The etch step (*Ge)(*GeH)GeF2 + HF(g) + H2O(g) → (*GeH)GeF3 + *GeH + H2O(g) (HF breaking the Ge-Ge back bond, with H2O as the proton's relay; once the site has reacted with 1 HF) on Ge(110) surface with each topmost Ge atom bonded to one H atom (1.36 nm² surface cell) was studied in r2SCAN+rVV10 (remark: its k-points omit Γ, so the gap may be too wide), where its highest occupied level of the slab relative to the vacuum level before reaction equals -5.24 eV and its vacuum-aligned LUMO level of the starting slab equals -3.19 eV.
Within r2SCAN-D4//ωB97X-D3(BJ), the gas-phase ion-pair formation e⁻ + TeH(SMe) → TeH⁻ + SMe⁺ (rearranged) + e⁻ (remark: not checked against measurements) is found to have a thermodynamic threshold energy at 0 K of 8.00 eV.
SiH$_2$Cl$_2$* dissociation to SiHCl$_2$* + H* on the (100) face of Ni-terminated δ-Ni$_2$Si, axes chosen so that b < a < c, carrying 13.4 Si per nm² (surface cell area 1.05 nm²) was studied in r2SCAN+rVV10//rev-vdW-DF2 (remark: not checked against measurements; the surface itself rearranges), where its reaction energy E$_{rxn}$, non-interacting separate adsorbates equals -1.85 eV.
Within r2SCAN, an O atom (bonded to 1 In and 2 Ga; 2.36 Å from the defect) at an O vacancy (charge +2; the missing O was bonded to 1 In and 2 Ga; nearest metals Ga at 1.9 Å, Ga at 2.1 Å, In at 2.4 Å, In at 3.4 Å and In at 3.6 Å) in amorphous In-Ga oxide (In:Ga = 1:1) (remark: such values missed their lab check; a learned potential made the glass) is found to have an electric quadrupole coupling constant C_Q of the O-17 nucleus of 6.02 MHz and an asymmetry parameter of the nuclear quadrupole interaction of 0.45.
Within RPBE//rev-vdW-DF2, the dissociation of adsorbed Si$_2$H$_6$ into adsorbed SiH$_3$SiH$_2$ and H on the F-covered, Si-terminated Mo$_3$Si(110) surface (17.7 F nm⁻²) (surface cell area 1.35 nm²) (remark: the surface itself rearranges; the layer rearranges into a higher form than its reference, and a lower one may exist; it binds differently on the clean surface) is found to have a change in transition-state energy from the clean surface, with both energies relative to the gas of 4.10 eV.
Within HSE06 on r2SCAN geometries, an In atom (neighbours O at 2.12, 2.13, 2.18 and 2.32 Å; nearest metal Ga at 2.97 Å; 1.69 Å from the defect) with the most spin in its sphere at an O vacancy with one H 3.1 Å away (charge 0; as H on metal; the missing O was bonded to 1 In, 1 Ga and 1 Zn; the metals nearest to the vacant site are In at 1.7 Å, Zn at 2.2 Å, Zn at 3.2 Å, In at 3.4 Å and Ga at 3.4 Å) in a-InGaZnO$_4$ (low density, 4.75 g/cc) (remark: not checked against measurements; a learned potential made the glass; this method's Ga and In couplings were 30 to 70% too small in two measured radicals; the isotropic part lacks core polarization; this form is never the stable one in HSE06) is found to have a ¹¹⁵In hyperfine tensor average (A$_{xx}$ + A$_{yy}$ + A$_{zz}$)/3 of 5818 MHz, a ¹¹⁵In HFCC (smallest-magnitude principal component) of 5716 MHz, a principal ¹¹⁵In hyperfine coupling constant of intermediate magnitude of 5719 MHz and a ¹¹⁵In A-tensor principal value (largest by absolute value) of 6020 MHz.
An O atom (bonded to 1 Ga and 3 Zn; 3.34 Å from the defect) at an O vacancy holding one H (charge -1; as H on metal; the missing O was bonded to 3 Ga; nearest metals Ga at 1.5 Å, Ga at 1.9 Å, Ga at 2.0 Å, Zn at 2.5 Å and Zn at 3.4 Å) in amorphous gallium zinc oxide with an atomic Ga:Zn ratio of 1:2 was studied in r2SCAN (remark: such values missed their lab check; a learned potential made the glass; it may ionize in a larger cell; metals trap two of the electrons, and in HSE06 such forms are almost never as stable as charge +1), where its electric quadrupole coupling constant C_Q of the O-17 nucleus equals 3.10 MHz and its asymmetry parameter of the nuclear quadrupole interaction equals 0.83.
An ordered monolayer of the carboxylic acid C7H5F9O2 (R-COOH → RCOO* + H*, R = 1H,1H,2H,2H-perfluorohexyl, H* on a surface anion) on uncoated wurtzite-phase ZnO (10$\bar{1}$0) (Γ = 2.98 molecules nm⁻², 1/cell) was studied in BEEF-vdW on rev-vdW-DF2 geometries (remark: not checked against measurements), where its SAM formation energy per molecule vs the unfunctionalized surface and gas-phase precursor (negative if exothermic) equals -2.74 eV.
A surface Si atom (bonded to H, 4 Ni and Si; 0.2 Å above the adsorbate-free surface's top heavy atom) beside reacted BuSH (split into C4H9S (on Si) and H (on Si)) on clean NiSi(010) surface (indexed in Pnma with b as the shortest axis) (adsorbed at a surface density of 0.89 × 10¹⁴ per cm²) was studied in RPBE ΔSCF on r2SCAN+rVV10 geometries (remark: its lab check passed, but had no case like this; the thin slab distorts; the surface is metastable, as it has a lower form; other products may be lower), where its Si 2p3/2 BE (vs. E$_F$, one-point calibration to experiment) equals 99.24 eV and its ΔBE(Si 2p3/2) vs. the substrate peak equals -0.43 eV.
Within DD-PBE0 on HSE06 geometries, Sr on Ga's site in β-Ga2O3 (C2/m) (charge 0, spin 1/2, on the Ga site with 6 O at a mean 2.00 Å, about C1 symmetry, nucleus: O with 2 Ga at 1.90 to 2.09 Å and 1 Sr at 2.39 Å, with the most spin) (remark: a lower, rearranged state exists) is found to have an a$_{iso}$(¹⁷O) of -87.9 MHz, an anisotropic ¹⁷O hyperfine coupling constant b (A∥ = a + 2b) of -103 MHz, a nuclear quadrupole coupling constant of ¹⁷O of -10.7 MHz and a spin-up minus spin-down electron count in the atom's Voronoi cell of 0.669 electrons.
Within r2SCAN+rVV10, an S vacancy with added H near the interface of amorphous SiO$_2$ on monolayer MoS$_2$ (at a depth of 1.5 Å in single-layer MoS$_2$ from interface 1) (remark: one site in one model; not checked against measurements) is found to have a passivation reaction energy (exothermic negative), exchanging atoms with H$_2$ gas molecules, Fermi level at mid-gap of monolayer MoS$_2$ of -0.37 eV.
gaseous Te(SiH3) (name: (silyl)tellurium) was studied in G0W0@ωB97X-D3(BJ)//ωB97X-D3(BJ) (remark: not checked against measurements), where its binding energy of occupied level 1, counted from the highest, with levels of like energy grouped equals 8.4 eV, its binding energy of occupied level 2, counted from the highest, with levels of like energy grouped equals 8.8 eV, its binding energy of occupied level 3, counted from the highest, with levels of like energy grouped equals 9.7 eV, its binding energy of occupied level 4, counted from the highest, with levels of like energy grouped equals 10.6 eV, its binding energy of occupied level 5, counted from the highest, with levels of like energy grouped equals 10.9 eV and its binding energy of occupied level 6, counted from the highest, with levels of like energy grouped equals 13.0 eV.
EtOH adsorbed on bare IrO$_2$(110) (coverage 0.83 per nm², reacted: split into C2H5O (on Ir) and H (on O), 1 O-H bond opened) was studied in r2SCAN+rVV10 (remark: this method missed its lab check; the thin slab distorts; other products may be lower), where its E$_{ads}$ for reactive adsorption from the gas phase (negative if exothermic) equals -3.06 eV.
intermetallic LiIr$_3$ (Imm2) was studied in r2SCAN + spin-orbit coupling (remark: not checked against measurements), where its squared Drude plasma frequency (ħω_p)² along a equals 51.9 eV², its squared Drude plasma frequency (ħω_p)² along b equals 19.1 eV² and its (ħω_p,c)² equals 25.0 eV².
Within PBEsol ΔSCF on HSE06 geometries, an O atom (bonded to 2 Al at 1.69 to 1.70 Å with an angle of 137°; 3.1 Å from the defect's centre; 1.4 Å into the amorphous Al2O3 from the interface) at an O vacancy (charge 0; 1.0 Å into the amorphous Al2O3 from the interface) in a stack of Al$_2$O$_3$ on the As-terminated (001) face of In$_{0.5}$Ga$_{0.5}$As (remark: atoms' shifts narrowly missed their lab check; one small model of the interface; the alloy is an ordered stand-in; includes a wider rearrangement of the stack) is found to have a ΔE$_B$(O 1s) relative to the same atom in the defect-free system of -1.76 eV, an initial-state contribution to the O 1s core-level shift relative to the same atom without the defect of -1.82 eV and a final-state (screening) contribution to the O 1s binding energy shift relative to the same atom in the defect-free structure of 0.06 eV.
Within binary-encounter-Bethe (BEB) theory on G0W0 levels//ωB97X-D3(BJ), gaseous Hf(OiPr)3 (name: triisopropoxohafnium) (remark: not checked against measurements) is found to have a σ$_{ion}$ (total, electron impact, 8 eV) of 0.542 Å², a σ$_{ion}$ (total, electron impact, 10 eV) of 1.03 Å², a σ$_{ion}$ (total, electron impact, 12 eV) of 2.34 Å², a σ$_{ion}$ (total, electron impact, 15 eV) of 5.83 Å², a σ$_{ion}$ (total, electron impact, 20 eV) of 13.9 Å² and a σ$_{ion}$ (total, electron impact, 30 eV) of 25.5 Å².
ZnTe (F-43m) with Br on 3.12% of the Te sites (5.6×10²⁰ cm⁻³) (periodic array of neutral dopants, at the undoped r2SCAN+rVV10 lattice, no spin-orbit coupling) was studied in TASK on r2SCAN geometries (remark: not checked against measurements), where its n/N$_D$ equals 1.
gaseous SiH2(vinyl) (name: dihydrido(vinyl)silicon) was studied in G0W0@ωB97X-D3(BJ)//ωB97X-D3(BJ) (remark: not checked against measurements), where its binding energy of occupied level 1, counted from the highest, with levels of like energy grouped equals 8.1 eV, its binding energy of occupied level 2, counted from the highest, with levels of like energy grouped equals 10.6 eV, its binding energy of occupied level 3, counted from the highest, with levels of like energy grouped equals 11.0 eV, its binding energy of occupied level 4, counted from the highest, with levels of like energy grouped equals 11.9 eV, its binding energy of occupied level 5, counted from the highest, with levels of like energy grouped equals 12.6 eV and its binding energy of occupied level 6, counted from the highest, with levels of like energy grouped equals 14.4 eV.
Within BEEF-vdW on rev-vdW-DF2 geometries, an ordered monolayer of the phosphonic acid C11H25O3P (R-PO(OH)2 → RPO3H* + ½ H2, R = undecyl) on clean Ag(111) (remark: not checked against measurements; a small difference, which magnifies errors) is found to have a ΔE$_{rxn}$ per additional molecule for a coverage change from 3.47 to 3.97 nm⁻² (exothermic if negative) of -1.8 eV and a ΔE$_{rxn}$ per additional molecule for a coverage change from 3.97 to 4.63 nm⁻² (exothermic if negative) of 0.0 eV.
Within r2SCAN on HSE06 geometries, La replacing Hf adjacent to La replacing Hf in polar orthorhombic HfO$_2$ (Pca2$_1$) (charge -1, spin 1/2, about C1 symmetry, nucleus: O with 2 Hf at 1.99 to 2.13 Å, 1 O at 2.25 Å and 1 La at 2.58 Å, 2.25 Å from the atom with the most spin) (remark: this charge is never the stable one; the defect's images may have set the spin's place; the electron may be partly the host's own; in a test radical the isotropic part was over 25% off the all-electron value) is found to have an a$_{iso}$(¹⁷O) of -65.9 MHz and an anisotropic ¹⁷O hyperfine coupling constant b (A∥ = a + 2b) of -65.2 MHz.
Within r2SCAN+rVV10, a free-standing wurtzite (P6_3mc) GaN(0001) slab with 6 cation layers (2×2 lateral supercell (A = 35 Å²), F⁻ anions added on the positive polar face and H⁺ cations on the negative one, 1 per face) (remark: not checked against measurements; the relaxation didn't fully converge; without spin, though a triplet is lower in r2SCAN+rVV10; it may have no barrier to the lower form; only metastable) is found to have a mean bond length of F bound to 1 cation at the polarization's positive face of 1.78 Å, an average Bader charge of F with 1 cation neighbour(s) at the positive polar face of -0.77 e, a mean bond length of nitrogen with 4 cation neighbours on the positively polarised face of 1.96 Å and an avg. Bader charge of N (CN = 4, +P surface) of -1.58 e.
Within r2SCAN+rVV10, a neutral Y atom on In's site in clean InN(0001)-2×2 with In adatoms (1.30 nm² cell) (remark: its electronic state is in doubt) is found to have an average bond length between Y and its host neighbors in the fifth atomic layer of 2.25 Å.
Within r2SCAN+rVV10, a parallel MoSi$_2$N$_4$ bilayer in the intermediate stacking midway from AbBcBbA BcCaCcB to AbBcBbA CaAbAaC (layers pressed together at 1 GPa, registry given from bottom to top, anions as capital letters) (remark: not checked against measurements) is found to have an energy (enthalpy) relative to AbBcBbA BcCaCcB stacking of 16.02 meV per unit cell and a perpendicular distance between facing atomic planes of neighbouring layers of 2.988 Å.
the dissociation of adsorbed SiH$_2$Cl$_2$ into adsorbed SiHCl$_2$ and H on the Cl-covered, Si-terminated CoSi$_2$(111) surface (9.0 Cl nm⁻²) (surface cell area 1.12 nm²) was studied in rev-vdW-DF2 (remark: this method missed its lab check on clean surfaces' barriers; the surface itself rearranges; the layer rearranges into a higher form than its reference, and a lower one may exist; may include a further rebuilding of the surface; a lower path may have been missed), where its E$_{TS}$ − E$_{IS}$, with the adsorbed reactant as initial state equals 2.12 eV, its E$_a$ of the reverse step, with the products adsorbed apart as the reference equals 1.33 eV and its E$_{TS}$ − E(gas-phase reactant) equals 1.85 eV.